Within DFT-LDA, YSnSb2 (P4/mmm, No. 123) (remark: doubtful: the cell and its end members may not have kept one structure) is found to have a ΔH_mix relative to SnSb (Fm-3m) and YSb (Fm-3m) of 121.5 meV per atom.